Simulation summary

Q: What does optB88-vdW//rev-vdW-DF2 give for the reaction CHCHC(CC)CHCHCC* + O* → CCHC(CC)CHCHCC* + OH* on Ru(0001) (remark: the same calculation in rev-vdW-DF2 missed its lab check)?
A: The activation barrier from reactants adsorbed at infinite separation is 1.39 eV.

Q: What does RPBE//rev-vdW-DF2 give for the elementary step CCCHCCHO* + O* → CCCHCCO* + OH* on Cu(111)?
A: The activation barrier from reactants adsorbed at infinite separation is 1.22 eV.